Simulation summary

Q: What does transition-state theory on PBE0-D3(BJ) with Lindemann falloff give for the gas-phase reaction Ir(EtCp)(cod) → IrH(cod) + cyclo[C(CHCH3)CHCHCHCH] (cod: 1,5-cyclooctadiene) (remark: the same calculation in ωB97M-V missed its lab check on main-group rates; the saddle lies below the separated products)?
A: The log10 of the rate coefficient in s⁻¹ at 300 °C with N2 as bath gas at 100 Pa is -14.8.

Task: estimate the r2SCAN meta-GGA result for N on Si's site in zinc-blende SiGe in F-43m (an ordered alloy, net spin 1 μB at charge 0 and 0 μB at charge -1, in a metastable form at charge -1) (remark: the same atoms are lower as another defect; from an extrapolated curve; such barriers missed their lab check, and real ones can be far lower).
Answer: Eb,p (classical, CC diagram, q = -1 before capture) 2.19 eV

Task: estimate the scalar-relativistic MP2 result for the isolated neutral Nb–Tc diatomic system (lowest electronic state found, relative to the separate atoms) (remark: not checked against measurements; less sure, as one determinant describes the pair poorly).
Answer: potential energy of interaction with the atoms 1.1 Å apart 101.2 eV, potential energy of interaction with the atoms 1.2 Å apart 56.66 eV, potential energy of interaction with the atoms 1.3 Å apart 29.28 eV and potential energy of interaction with the atoms 2 Å apart -3.798 eV

Q: What does harmonic transition-state theory on optB88-vdW//rev-vdW-DF2 give for the surface reaction HCl* + O* → OH* + Cl* on the Co/Si-terminated CoSi2(110) surface (remark: the same calculation in rev-vdW-DF2 missed its lab check on barriers; a lower minimum lies just before the saddle)?
A: The log10 of the site-normalized forward rate constant in s⁻¹ at unit coverages, 200 °C is 13.0, the log10 of the site-normalized forward rate constant in s⁻¹ at unit coverages, 300 °C is 13.0 and the log10 of the site-normalized forward rate constant in s⁻¹ at unit coverages, 400 °C is 12.7.

Task: estimate the harmonic transition-state theory on RPBE//rev-vdW-DF2 result for the reaction Mo((CH3)3CN)2(N(CH3)2)2* → Mo((CH3)3CN)(N(CH3)2)2* + (CH3)3CN* on Mo(110) precovered with 3.4 N(CH3)2 per nm² (1.75 nm² cell) (remark: may be too fast, as any rise to the separated fragments isn't counted).
Answer: log10 of the reactive uptake coefficient at 300 °C, excluding site blocking by the layer -73.6

Q: What does r2SCAN meta-GGA give for an O atom (bonded to 2 In, 1 Ga and 1 Zn; to 2 In and 1 Ga without the defect; 2.40 Å from the defect) at interstitial H (charge -1; as H on metal; nearest metals Ga at 1.8 Å, In at 2.0 Å, Zn at 2.5 Å, In at 3.1 Å and Ga at 3.2 Å) in In-Ga-Zn oxide (amorphous, 2:1:1 metal atomic ratio) (remark: such values missed their lab check; a learned potential made the glass; usually not the lowest form at this charge)?
A: The ¹⁷O NMR quadrupolar coupling parameter C_Q is -2.94 MHz and the asymmetry parameter η of the electric field gradient tensor is 0.37.

Task: estimate the r2SCAN-D4//ωB97X-D3(BJ) result for gaseous SbHCl (name: chlorohydridoantimony) (remark: not checked against measurements).
Answer: vertical ionization potential 8.61 eV, AIE 8.57 eV, vertical electron affinity 1.40 eV, adiabatic electron affinity (EA_a) 1.54 eV and vertical detachment energy of the anion 1.59 eV

Q: What does DFT (PBEsol) give for the close-packed B-type step (triangular microfacet) on the (111) surface of NiSi2 (fluorite structure, unreconstructed, terrace ending in a whole Si-Ni-Si layer, one layer high, from the vicinal (110) surface with terraces 4.4 Å wide, second lowest-energy edge termination in PBEsol at midway chemical potentials, whose least coordinated atom is Ni with 4 neighbours, with 1 fewer Si atom per period than the crystal and its terraces would have) (remark: rough, as it depends on the slab's thickness; such dipoles came out smaller than the few measured ones)?
A: The step dipole moment per repeat unit (positive when it reduces the work function) is -0.047 D.

Task: estimate the rev-vdW-DF2//r2SCAN+rVV10 result for the reaction RuCpEt(CO)2 → Ru(C5H5)Et(CO)* + CO (RuCpEt(CO)2 = dicarbonyl(cyclopentadienyl)(ethyl)ruthenium) on Cu native-oxide surrogate, Cu2O(100) with 5.6 bridging OH per square nanometer (1.43 nm² cell) (remark: r2SCAN+rVV10 missed its lab check on barriers; a lower path may exist).
Answer: activation barrier relative to the adsorbed state 1.82 eV and ΔETS (vs. separated reactants) 1.17 eV

Q: What does PBEsol (partly with r2SCAN force constants) + T-matrix and Boltzmann transport give for Nb on Si's site in 3C-SiC in F-43m (charge +1, no free-carrier scattering) (remark: the same calculation in r2SCAN missed its lab check on dopants that give free carriers; the defect's scattering is probably a little low; may not be converged in the phonon mesh; from a small supercell, whose images affect the defect strongly)?
A: The κ_lat(300 K) at a defect concentration of 1×10¹⁷ cm⁻³ is 479 W/(m K), the κL at room temperature with 1 × 10¹⁸ defects/cm³ is 453 W/(m K), the lattice thermal conductivity at room temperature for a defect concentration of 1 × 10¹⁹ cm⁻³ is 356 W/(m K) and the lattice contribution to the thermal conductivity at room temperature with 1 × 10²⁰ defects per cm³ is 192 W/(m K).

Task: estimate the r2SCAN+rVV10 result for the reaction RuCpEt(CO)2 → Ru(C5H5)Et(CO)* + CO (RuCpEt(CO)2 = dicarbonyl(cyclopentadienyl)(ethyl)ruthenium) on m-ZrO2(-111) hydroxylated with 4.5 bridging OH nm⁻² (1.33 nm² cell).
Answer: Bader atomic charge of the O atom taking part in the reaction, at the transition state -1.26 e, Bader atomic charge of the Ru atom taking part in the reaction, at the transition state 0.84 e and Bader atomic charge of the C atom taking part in the reaction, at the transition state 1.05 e

Task: estimate the r2SCAN ΔSCF on r2SCAN+rVV10 geometries result for a Ga atom (in C4H10Ga; bonded to 2 C, and to 3 Ru of the surface) of reacted GaEt3 (split into C4H10Ga (on Ru) and C2H5 (on Ru)) on 0.25 ML O(hcp)/Ru(0001)-(2×2) (coverage 0.99 per nm²) (remark: not checked against measurements; other products may be lower).
Answer: core-level Ga 2p3/2 binding-energy shift (relative to Ga bonded to 3 C in gaseous GaEt3, after adding the adsorbate-free surface's work function) -1.63 eV, initial-state part of the Ga 2p3/2 shift (relative to Ga bonded to 3 C in gaseous GaEt3, after adding the adsorbate-free surface's work function) 1.36 eV and final-state (screening) part of the Ga 2p3/2 shift (relative to Ga bonded to 3 C in gaseous GaEt3, after adding the adsorbate-free surface's work function) -2.99 eV

Task: estimate the r2SCAN with spin–orbit coupling + Boltzmann transport with a constant relaxation time result for VYB4 in Pbam (r2SCAN structure, axes c < a < b) (remark: the same calculation in r2SCAN missed its lab check on Hall coefficients for a constant mean free path; so anisotropic that a polycrystal's value can lie far from the mean).
Answer: ordinary Hall effect (OHE) coefficient in a weak a-axis magnetic field at 295 K (negative for electrons) -31.7 ×10⁻¹⁰ m³/C, ordinary RH (B ∥ b, B → 0, 295 K) -23.8 ×10⁻¹⁰ m³/C, low-field ordinary RH (295 K, H ∥ c) 14.3 ×10⁻¹⁰ m³/C and directional mean of the ordinary Hall coefficient for ωcτ ≪ 1 at 295 K (RH < 0 for electrons) -13.7 ×10⁻¹⁰ m³/C

Q: What does transition-state theory on HSE06-D3(BJ)//r2SCAN+rVV10 give for H2O adsorbed on a full inhibitor layer of (dimethylamino)trimethylsilane (bound by SiMe3(NMe2) + H* → SiC3H9* + C2H7N; 2.7 per nm²) on amorphous Al2O3 with 7.2 OH per nm² (1.11 nm² cell) (remark: r2SCAN+rVV10 missed its lab check on layers' densities and losses; one patch of a glass that a learned potential made; the slab has a lower form)?
A: The activation energy for molecular desorption from the Arrhenius equation at 250 °C is 0.64 eV, the decadic logarithm of the molecular desorption rate constant in s⁻¹ at 150 °C is 9.0, the decadic logarithm of the molecular desorption rate constant in s⁻¹ at 250 °C is 10.4, the decadic logarithm of the molecular desorption rate constant in s⁻¹ at 350 °C is 11.4 and the decadic logarithm of the molecular desorption rate constant in s⁻¹ at 450 °C is 12.1.

Task: estimate the LC-ωPBE-D3(BJ)/SMD//B3LYP-D4 result for the reaction of aqueous H3PO4 with Ga(OH)2(H2O)-OIn(OH)2(H2O) (a model cluster for oxides of In, Ga, Zn or Sn, including IGZO and ITO) that breaks the Ga-O bond (3 further explicit waters, etchant at 1 mol/L, a path on which the metal first binds the new group) (remark: this method missed its lab check; includes the metal's uptake of water; the metal may hold too few waters; forms with a further bridge, which can be much lower, were left out).
Answer: relative Gibbs energy of the pre-reactive complex (25 °C, separated reactants as zero) -60.5 kJ mol⁻¹, relative Gibbs energy of TS1 (Ga-O bond forming and H transfer, 25 °C, separated reactants taken as zero) -42.9 kJ mol⁻¹, Gibbs energy with respect to the infinitely separated reactants of the intermediate with the bond intact and a new group other than water coordinated to the metal at 25 °C -80.8 kJ mol⁻¹, ΔG of TS2 vs. separated reactants (Ga–O cleavage, 25 °C) -30.7 kJ mol⁻¹ and Gibbs free energy of the product complex relative to the separated reactants at 25 °C -65.4 kJ mol⁻¹

Task: estimate the r2SCAN+rVV10 result for the etch step HCl(g) → Cl (on 1 Ti) + H (on 1 O) (HCl splitting its H-Cl bond, starting over Ti and O) on anatase TiO2(001) hydroxylated to 4.7 terminal OH per nm² (1.28 nm² cell) (remark: not checked against measurements).
Answer: Ea from the adsorbed state 0.19 eV, apparent activation barrier relative to the separated reactants -0.09 eV, transition-state energy relative to the final state, ETS − EFS 0.36 eV and highest overall barrier between any state and a later state on the energy profile 0.19 eV

Task: estimate the PBE0-D3(BJ)//ωB97X-D3(BJ) result for the gas-phase dissociative ionization e⁻ + IrOCl → IrCl⁺ + O + 2 e⁻ (remark: not checked against measurements).
Answer: thermodynamic energy threshold E_thr at 0 K 14.03 eV

Q: What does HSE06 on r2SCAN geometries give for an O atom (bonded to 2 In and 2 Ga at 1.86 to 2.33 Å) in In-Ga-Zn oxide (amorphous, 4:1:1 metal atomic ratio) (defect-free, quenched sample 1) (remark: such values missed their lab check; a learned potential made the glass)?
A: The ¹⁷O NMR quadrupolar coupling parameter C_Q is -2.44 MHz.

Q: What does ωB97M-V//r2SCAN+rVV10 give for O2 on beta-Si3N4 (0001) having 6.0 NH2/nm² plus 6.0 NH/nm² (coverage 0.67 per nm², intact) (remark: not checked against measurements)?
A: The ΔE_ads (negative means binding) is -0.12 eV.

Q: What does r2SCAN+rVV10 give for antipolar orthorhombic HfO2 (space group Pbca) with substitutional molybdenum at 6.25% of cation sites and charge-compensating vacancies at 3.12% of cation sites (stress-free, one quasi-random Hf29Mo2O64 cell) (remark: not checked against measurements)?
A: The minimum pseudocubic lattice parameter is 4.972 Å, the intermediate pseudocubic lattice constant is 5.038 Å and the longest pseudocubic lattice constant is 5.208 Å.

Task: estimate the PBEsol Born charges result for the cell's unreacted O-H bonds (3, held in place) around the step O-H* + HfBr4 → O-HfBr3* + HBr on α-cristobalite SiO2(101) surface with 4.9 single silanol groups per nm² (1.6 nm² cell) (remark: not checked against measurements; the product may have lower forms; rough, from few k-points).
Answer: integrated molar absorption coefficient summed over their IR stretching bands (after the step, field normal to the surface) 30 km/mol

Task: estimate the r2SCAN meta-GGA result for Pd migration by the interstitial mechanism in HfO2 in Pca21 (path: the lowest for long-range travel along one line, charge +2) (remark: not checked against measurements).
Answer: migration energy barrier 2.10 eV

Task: estimate the RPBE result for the Ti adatom on Mn5Si3-structured Ti5Si3(10-10) with mixed Si–Ti termination (ideal cut, lowest-energy termination) (remark: the same calculation in r2SCAN missed its lab check on pure metals' adatoms; uses lower magnetic states in which it wasn't relaxed).
Answer: barrier height for migration along the [001] direction 0.54 eV, sum of formation and migration energies for diffusion along [001], stoichiometric composition at 300 °C 0.98 eV, migration barrier across [001] 1.08 eV and Arrhenius activation energy for diffusion (formation + migration) at right angles to [001], stoichiometric material at 300 °C 1.52 eV

Task: estimate the r2SCAN meta-GGA result for TiSi2 in Fddd (C54 structure, axes b < a < c, in compression along [001], other stresses relaxed).
Answer: transverse strain along [100] at 0.8% compressive strain 0.0 %, transverse strain along [100] at 2% compressive strain 0.1 %, transverse strain along [100] at 4% compressive strain 0.2 %, transverse strain along [100] at 6% compressive strain 0.4 %, transverse strain along [100] at 8% compressive strain 0.7 % and transverse strain along [100] at 10% compressive strain 1.1 %